DFT results

| crystal | method | remark | result |
|---|---|---|---|
| one Mo atom on free-standing monolayer 1H-MoSe2 with a vacancy of one Mo and all its six Se neighbours | HSE06+rVV10 on r2SCAN+rVV10 geometries | not checked against measurements; the empty opening is metastable; leaving the opening costs more | trans-sheet penetration energy barrier measured from the as-landed position 0.62 eV; ΔE‡ for passage through the sheet from the most stable site 1.13 eV |
| Hf adatom on free-standing 1L 1H-MoSe2 with one V_Mo point defect | r2SCAN+rVV10 | not checked against measurements; a trap on the path costs more to leave; leaving the opening costs more | trans-sheet penetration energy barrier measured from the as-landed position 0.06 eV |
| one Cr atom on a perfect, vacancy-free 1H-MoTe2 ML sheet (freestanding) | RPBE on r2SCAN+rVV10 geometries | not checked against measurements; the top is a crossing of two electronic states; a trap on the path costs more to leave; assumes that the spin changes freely | trans-sheet penetration energy barrier measured from the as-landed position 1.48 eV |
| Pt adatom on suspended single-layer 1H-MoS2 with a single Re_Mo substitution | r2SCAN+rVV10 | not checked against measurements; the top is a crossing of two electronic states | trans-sheet penetration energy barrier measured from the as-landed position 3.63 eV |
| one Mg atom on free-standing pristine monolayer 1T-HfS2 | rev-vdW-DF2 on r2SCAN+rVV10 geometries | not checked against measurements; may not be converged | trans-sheet penetration energy barrier measured from the as-landed position 3.68 eV |
| one Mo atom on free-standing monolayer 1H-MoS2 with O in place of both S atoms of one column | r2SCAN+rVV10 | not checked against measurements; a trap on the path costs more to leave; assumes that the spin changes freely | trans-sheet penetration energy barrier measured from the as-landed position 2.35 eV |
| single W atom on freestanding graphene with a divacancy reconstructed into three pentagons and three heptagons | rev-vdW-DF2 on r2SCAN+rVV10 geometries | not checked against measurements; assumes that the spin changes freely | trans-sheet penetration energy barrier measured from the as-landed position 2.72 eV |
| Ca atom adsorbed on free-standing graphene containing a divacancy with 4 N-for-C substitutions around its edge | r2SCAN+rVV10 | not checked against measurements; leaving the opening costs more | trans-sheet penetration energy barrier measured from the as-landed position 2.14 eV |
| one Au atom on free-standing pristine monolayer 1T-HfSe2 | rev-vdW-DF2 on r2SCAN+rVV10 geometries | not checked against measurements | trans-sheet penetration energy barrier measured from the as-landed position 1.53 eV; ΔE‡ for passage through the sheet from the most stable site 1.53 eV |
| Au adatom on freestanding 1H-MoS2 (monolayer) with a triple S-column vacancy around one ring | rev-vdW-DF2 on r2SCAN+rVV10 geometries | not checked against measurements; leaving the opening costs more | trans-sheet penetration energy barrier measured from the as-landed position 1.63 eV |
| one potassium atom on a suspended hexagonal BN single layer with one nitrogen monovacancy | HSE06+rVV10 on r2SCAN+rVV10 geometries | not checked against measurements | activation energy for passing through the sheet from above, starting from the landing site 7.72 eV; penetration barrier from below, relative to the landing site 7.72 eV |
| one gold atom on a suspended hexagonal BN single layer with one boron monovacancy | RPBE on r2SCAN+rVV10 geometries | not checked against measurements; assumes that the spin changes freely; leaving the opening costs more | trans-sheet penetration energy barrier measured from the as-landed position 0.85 eV |
| single K atom on freestanding graphene with a divacancy reconstructed into three pentagons and three heptagons | HSE06+rVV10 on r2SCAN+rVV10 geometries | not checked against measurements | trans-sheet penetration energy barrier measured from the as-landed position 12.34 eV |
| one Au atom on a perfect, vacancy-free 1H-WS2 ML sheet (freestanding) | RPBE on r2SCAN+rVV10 geometries | not checked against measurements | trans-sheet penetration energy barrier measured from the as-landed position 7.98 eV |
| lone Sb adatom on a suspended 1T-PtSe2 sheet, one layer thick, with a single Pt vacancy | RPBE on r2SCAN+rVV10 geometries | not checked against measurements; a trap on the path costs more to leave; from below, a trap on the path costs more to leave; the highest hop lies on one face, not in the crossing | activation energy for passing through the sheet from above, starting from the landing site 0.63 eV; penetration barrier from below, relative to the landing site 2.06 eV |
| single Li atom on S-deficient freestanding monolayer 1H-WS2, two neighbouring S atoms removed from the top surface | RPBE on r2SCAN+rVV10 geometries | not checked against measurements | activation energy for passing through the sheet from above, starting from the landing site 5.25 eV; penetration barrier from below, relative to the landing site 5.13 eV |
| one Na adatom on freestanding perfect h-BN monolayer with the in-plane lattice expanded by 4% biaxially | rev-vdW-DF2 on r2SCAN+rVV10 geometries | not checked against measurements | trans-sheet penetration energy barrier measured from the as-landed position 8.40 eV |
| one Sr atom on free-standing monolayer h-BN with a divacancy | RPBE on r2SCAN+rVV10 geometries | not checked against measurements; leaving the opening costs more | trans-sheet penetration energy barrier measured from the as-landed position 3.74 eV |
| one Au atom on free-standing graphene with a single C vacancy under 2% biaxial tensile strain | HSE06+rVV10 on r2SCAN+rVV10 geometries | not checked against measurements; leaving the opening costs more | trans-sheet penetration energy barrier measured from the as-landed position 1.88 eV |
| single Ca adatom on a free-standing pristine 1T-HfSe2 monolayer | HSE06+rVV10 on r2SCAN+rVV10 geometries | not checked against measurements; may not be converged | trans-sheet penetration energy barrier measured from the as-landed position 4.47 eV |
| single Ir adatom on a free-standing pristine 1T-PtSe2 monolayer | HSE06+rVV10 on r2SCAN+rVV10 geometries | not checked against measurements; may not be converged; a trap on the path costs more to leave | trans-sheet penetration energy barrier measured from the as-landed position 0.91 eV |
| one Ta atom on free-standing monolayer 1H-MoSe2 with a vacancy of one Mo and all its six Se neighbours | r2SCAN+rVV10 | not checked against measurements; the empty opening is metastable; leaving the opening costs more | trans-sheet penetration energy barrier measured from the as-landed position 1.00 eV |
| single Rh atom on Se-deficient freestanding monolayer InSe, one Se atom removed from the top surface | rev-vdW-DF2 on r2SCAN+rVV10 geometries | not checked against measurements; a trap on the path costs more to leave; from below, a trap on the path costs more to leave | activation energy for passing through the sheet from above, starting from the landing site 1.05 eV; penetration barrier from below, relative to the landing site 0.13 eV |
| one Sb atom on free-standing monolayer 1H-TaS2 with one S vacancy in the upper face | RPBE on rev-vdW-DF2 geometries | not checked against measurements | activation energy for passing through the sheet from above, starting from the landing site 4.13 eV; penetration barrier from below, relative to the landing site 3.06 eV |
| one Sn atom on free-standing monolayer 1H-TaS2 with one S vacancy in the upper face | r2SCAN+rVV10 on rev-vdW-DF2 geometries | not checked against measurements; noisy, as this method makes the sheet falsely magnetic | activation energy for passing through the sheet from above, starting from the landing site 4.72 eV; penetration barrier from below, relative to the landing site 4.41 eV |
| one Hf atom on a perfect, vacancy-free 1H-MoS2 ML sheet (freestanding) | r2SCAN+rVV10 | not checked against measurements; a trap on the path costs more to leave; assumes that the spin changes freely | trans-sheet penetration energy barrier measured from the as-landed position 2.48 eV |
| Cu adatom on free-standing N-doped monovacancy graphene, with the 3 atoms around the C vacancy replaced by N | rev-vdW-DF2 on r2SCAN+rVV10 geometries | not checked against measurements; leaving the opening costs more | trans-sheet penetration energy barrier measured from the as-landed position 1.20 eV |
| lone Mg atom on free-standing graphene with a 4-vacancy cluster comprising one C site and its three adjacent sites | RPBE on r2SCAN+rVV10 geometries | not checked against measurements; leaving the opening costs more | trans-sheet penetration energy barrier measured from the as-landed position 0.04 eV |
| one Ta atom on suspended single-layer 1H-TaS2 with two vertically aligned S vacancies, one per face | RPBE on rev-vdW-DF2 geometries | not checked against measurements | trans-sheet penetration energy barrier measured from the as-landed position 2.09 eV |
| Nb adatom on free-standing 1H-MoS2 monolayer with a MoS_6 vacancy, one Mo removed with all six nearest S | RPBE on r2SCAN+rVV10 geometries | not checked against measurements; the empty opening is metastable; leaving the opening costs more | trans-sheet penetration energy barrier measured from the as-landed position 0.75 eV |
| one Na atom on free-standing monolayer graphene with a V2 defect singly H-terminated at all 4 rim sites | rev-vdW-DF2 on r2SCAN+rVV10 geometries | not checked against measurements | trans-sheet penetration energy barrier measured from the as-landed position 1.90 eV |
| atomic oxygen (one atom) on free-standing perfect graphene | r2SCAN+rVV10 | r2SCAN+rVV10 missed the one such barrier measured; bonds of the sheet break open; the atom probably desorbs more easily than it passes | energy barrier from its landing spot through the sheet to the opposite side 5.25 eV |